According to DFT-r2SCAN, BaCa3Sr4Cd8 (No. 160) (remark: doubtful: the cell and its end members may not have kept one structure) has an alloy formation enthalpy from the R3m parent compounds BaSrCd2 and CaSrCd2 of -2.802 meV atom⁻¹.